Computed values

Formula; Case; Method; Remark; Reaction energy of ligand uptake [eV]
F-terminated β-Ga2O3(010) (11.6 F/nm²); reaction GaI2* + F* + SiI4(g) → GaI3* + SiFI3(g) at a top Ga atom (originally bonded to 3 F and 2 O), simulation cell with a 1.37 nm² cross-section parallel to the surface; r²SCAN+rVV10; "not checked against measurements; a state may be metastable; the surface is metastable, as it has a lower form"; -0.62
a-HfO2 with 6.7 F/nm²; reaction Hf(acac)2* + F* + Sn(acac)2(g) → Hf(acac)3* + SnF(acac)(g) at a top Hf atom (originally bonded to 5 F and 1 O), simulation cell with a 1.19 nm² cross-section parallel to the surface; HSE06-D3(BJ)//r²SCAN+rVV10; "not checked against measurements; a state may be metastable; crowded by its periodic images; one patch of a glass that a learned potential made; the surface is metastable, as it has a lower form"; -0.49
fluorinated monoclinic ZrO2(-111), with 18.0 F per nm²; reaction ZrCl* + F* + HCl(g) → ZrCl2* + HF(g) at a top Zr atom (originally bonded to already come out onto the surface, 6.4 Å from its site, and has 6 F), in a rebuilt form of the surface, 1.33 nm² cell; r²SCAN+rVV10; "not checked against measurements; the surface has many rebuilt forms, and lower ones may exist; the surface is metastable, as it has a lower form"; 0.25
β-ZrF4(100) with one added ZrF4 unit; reaction Zr* + F* + Al(CH3)3(g) → Zr(CH3)* + AlF(CH3)2(g) at the added Zr atom (originally bonded to 6 F), 1.54 nm² cell; RPBE//r²SCAN+rVV10; not checked against measurements; 0.33
α-AlF3(01-12) with one added AlF3 unit; reaction Al* + F* + Al(CH3)3(g) → Al(CH3)* + AlF(CH3)2(g) at the added Al atom (originally bonded to 5 F), 1.92 nm² cell; r²SCAN+rVV10; not checked against measurements; -0.30
a-Al2O3 with 7.2 F/nm²; reaction AlI2* + F* + SiI4(g) → AlI3* + SiFI3(g) at a top Al atom (originally bonded to 2 O and 2 F), simulation cell with a 1.11 nm² cross-section parallel to the surface; RPBE//r²SCAN+rVV10; "not checked against measurements; a state may be metastable; one patch of a glass that a learned potential made; the surface is metastable, as it has a lower form"; 0.82
pristine (101) facet of anatase TiO2; reaction Ti* + Hacac(g) → Ti(acac)* + H* (on O) at a top Ti atom (originally bonded to 5 O), simulation cell with a 1.55 nm² cross-section parallel to the surface; RPBE//r²SCAN+rVV10; not checked against measurements; -0.05
InF3 (01-12); reaction In(CO)* + CO(g) → In(CO)2* at a top In atom (originally bonded to 6 F), simulation cell with a 1.17 nm² cross-section parallel to the surface; RPBE//r²SCAN+rVV10; "not checked against measurements; a state may be metastable"; 1.92
amorphous HfF4; reaction Hf* + pyridine(g) → Hf(py)* (py = pyridine) at a top Hf atom (originally bonded to 6 F), simulation cell with a 1.39 nm² cross-section parallel to the surface; r²SCAN+rVV10; "not checked against measurements; one site of one small amorphous model"; -1.85
HfF4(100) carrying one additional HfF4 formula unit; reaction HfCl2* + F* + HCl(g) → HfCl3* + HF(g) at the added Hf atom (originally bonded to 6 F), simulation cell with a 1.52 nm² cross-section parallel to the surface; rev-vdW-DF2//r²SCAN+rVV10; not checked against measurements; 0.15
ScF3(100) at its fivefold site; reaction Sc(NMe2)* + F* + Ga(NMe2)3(g) → Sc(NMe2)2* + GaF(NMe2)2(g) at a top Sc atom (originally bonded to 5 F), simulation cell with a 1.62 nm² cross-section parallel to the surface; r²SCAN+rVV10; "not checked against measurements; a state may be metastable"; 0.79
fluorinated wurtzite ZnO(10-10), with 11.9 F per nm²; reaction Zn(acac)* + F* + Sn(acac)2(g) → Zn(acac)2* + SnF(acac)(g) at a top Zn atom (originally bonded to 4 F and 1 O), 1.34 nm² cell; RPBE//r²SCAN+rVV10; "not checked against measurements; crowded by its periodic images; the surface is metastable, as it has a lower form"; 0.63
fluorinated (110)-oriented rutile SnO2 with a surface fluorine concentration of 9.3 atoms nm⁻²; reaction Sn* + F* + H2(g) → SnH* + HF(g) at a top Sn atom (originally bonded to 5 O and 1 F), simulation cell with a 1.29 nm² cross-section parallel to the surface; r²SCAN+rVV10; "not checked against measurements; a state may be metastable; sensitive to the slab's thickness"; 0.49
amorphous AlOF; reaction Al* + F* + H(Me2amd)(g) → Al(Me2amd)* + HF(g) (Me2amd = N,N'-dimethylacetamidinate) at a top Al atom (originally bonded to 4 F and 2 O), rebuilt surface, 1.39 nm² simulation cell; rev-vdW-DF2//r²SCAN+rVV10; "not checked against measurements; one site of one small amorphous model"; -0.35
LaF3 (0001); reaction La* + pyridine(g) → La(py)* (py = pyridine) at a top La atom (originally bonded to 9 F), simulation cell with a 1.33 nm² cross-section parallel to the surface; rev-vdW-DF2//r²SCAN+rVV10; not checked against measurements; -0.84
SnF4 (001); reaction Sn* + TMEDA(g) → Sn(TMEDA)* (TMEDA = tetramethylethylenediamine) at a top Sn atom (originally bonded to 6 F), simulation cell with a 1.65 nm² cross-section parallel to the surface; rev-vdW-DF2//r²SCAN+rVV10; not checked against measurements; -2.13
LiF(100); reaction Li* + F* + Zn(C2H5)2(g) → Li(C2H5)* + ZnF(C2H5)(g) at a top Li atom (originally bonded to 5 F), 1.18 nm² cell; rev-vdW-DF2//r²SCAN+rVV10; not checked against measurements; 2.52
GaF3(01-12) at its fivefold site; reaction Ga(acac)2* + F* + Sn(acac)2(g) → Ga(acac)3* + SnF(acac)(g) at a top Ga atom (originally bonded to 5 F), simulation cell with a 2.01 nm² cross-section parallel to the surface; rev-vdW-DF2//r²SCAN+rVV10; "not checked against measurements; a state may be metastable"; 0.67
amorphous HfOF2; reaction Hf(CH3)* + F* + CH4(g) → Hf(CH3)2* + HF(g) at a top Hf atom (originally bonded to 6 F), simulation cell with a 1.39 nm² cross-section parallel to the surface; HSE06-D3(BJ)//r²SCAN+rVV10; "not checked against measurements; one site of one small amorphous model"; 2.50
δ-phase ZnCl2(100); reaction Zn* + NMe3(g) → Zn(NMe3)* at a top Zn atom (originally bonded to 4 Cl), simulation cell with a 1.82 nm² cross-section parallel to the surface; HSE06-D3(BJ)//r²SCAN+rVV10; not checked against measurements; -0.86
fluorinated bixbyite In2O3(111), F areal density 3.4 × 10¹⁴ cm⁻²; reaction In(OCH3)2* + F* + Si(CH3)3(OCH3)(g) → In(OCH3)3* + SiF(CH3)3(g) at a top In atom (originally bonded to 3 O and 3 F), simulation cell with a 1.78 nm² cross-section parallel to the surface; rev-vdW-DF2//r²SCAN+rVV10; not checked against measurements; -0.37
SrF2 (111); reaction Sr* + F* + H2(g) → SrH* + HF(g) at a top Sr atom (originally bonded to 7 F), simulation cell with a 1.29 nm² cross-section parallel to the surface; ωB97M-V//r²SCAN+rVV10; not checked against measurements; 2.39